Cd4HgS4Te (#44), (001) in-plane biaxial strain of -2% | PET-OMat-S (machine-learned potential) | volume 27.8 Å³/atom
W3N2 (#167) | DFT (r2SCAN) | volume 11.4 Å³/atom
SrPtZn (P63/mmc) | SCAN | volume 23.0 Å³/atom
scandium orthoarsenate (#65) | DFT (r2SCAN) | volume 10.6 Å³/atom